| Formula | Case | Theory | Remark | Result |
|---|---|---|---|---|
| 2H-MoTe2 (P63/mmc) with Re on 4.17% of the Mo sites (5.4×10²⁰ cm⁻³) | bulk layered crystal, periodic array of neutral dopants, at the undoped r2SCAN+rVV10 lattice, site symmetry mm2, no spin-orbit coupling | TASK on r2SCAN+rVV10 geometries | not checked against measurements; another form is close in energy, and other methods may prefer it | theoretical VBM-referenced mean energy of the in-gap impurity band (IB) for majority spin 0.57 eV; theoretical in-gap impurity band minimum above the VBM (majority spin) 0.41 eV; theoretical highest energy of the dopant-induced gap band in the majority spin channel with respect to the VBM 0.65 eV; proportion of majority-spin in-gap impurity band states occupied by electrons 100 %; Re site-projected character of the majority-spin impurity band (IB) within the bandgap 26 %; total projected weight on Re's neighbors of the in-gap impurity states in the majority spin channel 10 % |
| Hf₀.₅Zr₀.₅O₂:Sb (Pca2₁, 12.5% cation-site substitution, 3.12% of O sites vacant for charge balance) | zero external stress, one Hf₁₄Zr₁₄Sb₄O₆₂ SQS supercell, one domain, index 1 for the long axis and 3 for the polar axis, pointing along P relative to fluorite | r2SCAN+rVV10 | - | clamped-ion elastic constant C33 410 GPa |
| hexagonal boron nitride | H–vacancy complex (Hᵢ–V_B), at the measured lattice, charge -1, spin 1/2, about C2v symmetry, nucleus: B with 3 N at 1.44 to 1.45 Å, 3.78 Å from the atom with the most spin, mean of 2 alike | hybrid DFT (HSE06) | - | boron-11 quadrupole coupling constant (QCC) 3.69 MHz; ηQ 0.08; atomic spin population (Voronoi partitioning) 0.004 electrons; s-projected spin magnetization within the atom's PAW sphere 0.001 electrons; Np↑ − Np↓ in the atom's PAW sphere 0.003 electrons |
| one H2 molecule on free-standing monolayer 1H-MoS2 with one S vacancy in the upper face | dissociated and chemisorbed | HSE06-D3(BJ) on r2SCAN+rVV10 geometries | one such state, which may not be the lowest | theoretical Γ-point band gap (80-atom sheet supercell) 1.60 eV |
| alpha-quartz silica | C replacing O (CO), charge 0, spin 1, about C1 symmetry, nucleus: O with 2 Si at 1.61 Å, 3.3 Å from the atom with the most spin | DD-PBE0 on HSE06 geometries | - | isotropic hyperfine parameter a for ¹⁷O -2.67 MHz; ¹⁷O axial hyperfine parameter b with A∥ = a + 2b -0.75 MHz; e²qQ/h for ¹⁷O -5.54 MHz; atomic spin population (Voronoi partitioning) 0.012 electrons |
| O_i near the a-SiO₂/a-InGaZnO₄ interface | 1.7 Å into the amorphous InGaZnO4 from interface 2, bonded to 1 O at charge +2, bonded to 1 Ga + 1 In + 1 Zn at charge -2 | hybrid DFT (HSE06) | one site in one model; a metastable level; not converged with the cell's size; this method missed its lab check; includes rebonding | vertical defect level above the valence band edge of amorphous InGaZnO₄, charge state -1 to -2 3.52 eV; lattice relaxation energy following the vertical -1 → -2 transition 2.02 eV; vertical defect level above the valence band edge of amorphous InGaZnO₄, charge state -2 to -1 0.21 eV; lattice relaxation energy following the vertical -2 → -1 transition 1.28 eV; mass-weighted atomic displacement on charge capture or emission, ΔQ (-1/-2) 23.4 amu^½ Å |
| AlMe3 adsorbed on hydroxylated MgO(111), with 13.1 bridging OH per nm² | molecular adsorption, coverage 1.09 nm⁻² | ωB97M-V//r2SCAN+rVV10 | not checked against measurements; counts from the monomer, though the vapour can be largely dimers | adsorption energy (negative if bound) -1.67 eV |
| H/Si(001)-(2×1), H-covered everywhere but the reaction site | reaction Cl* + H* → HCl(g) (recombinative desorption) with one atom from each of two neighbouring top atoms that aren't dimerised (GeH-Cl and GeH-H), 2.36 nm² slab cell | rev-vdW-DF2//r2SCAN+rVV10 | r2SCAN+rVV10 missed its lab check on barriers; a higher saddle may lie on the way; a lower path may exist; the surface rearranged as it relaxed | activation energy 1.54 eV; reverse reaction barrier relative to the adsorbed product state 1.25 eV |
| reaction MoO2Cl2(g) + 2 NH3(g) → Mo(s) + N2(g) + 2 HCl(g) + 2 H2O(g) | - | r2SCAN+rVV10//rev-vdW-DF2 | this method missed its lab check, putting depositions too far uphill | ΔE_elec of reaction 2.31 eV; thermodynamic driving force as ΔG of reaction at 200 °C, each gas at 1 bar 0.82 eV; thermodynamic driving force as ΔG of reaction at 300 °C, each gas at 1 bar 0.56 eV; thermodynamic driving force as ΔG of reaction at 400 °C, each gas at 1 bar 0.30 eV |
| hydrogen interstitial (H_i) in a-In-Ga-Zn-O with In:Ga:Zn = 1:1:2 | total charge +1, hydroxyl O with neighbours Zn (1.97 Å) and In (2.13 Å), 1.75 Å between H and the next O | DFT (r2SCAN) | a learned potential made the glass; this method's wavenumbers just missed their lab check | ν_O-H (harmonic) 3273 1/cm; d_O-H 0.986 Å; net atomic charge of H from Bader analysis 0.61 e |
| the reaction chain-C6* → CCCCC* + C* on Al-terminated RuAl(100) | chain-C6: a chain of bare carbon atoms | harmonic transition-state theory on RPBE//rev-vdW-DF2 | - | log10(k1/s⁻¹), forward step, T = 200 °C -9.3; log10(k1/s⁻¹), forward step, T = 300 °C -5.6; log10(k1/s⁻¹), forward step, T = 400 °C -3.0; log10 of the backward rate constant in site⁻¹ s⁻¹ at 300 °C and unit coverages -0.6 |
| unsupported 6-cation-layer (100) slab cleaved from ferroelectric o-ZrO₂ (Pca21) | polar c axis, coverage of 1 HF per 26 Å² on each face | r2SCAN on r2SCAN+rVV10 geometries | not checked against measurements; sensitive to the arrangement of H | magnitude of the vacuum-level offset between the two faces 0.00 eV |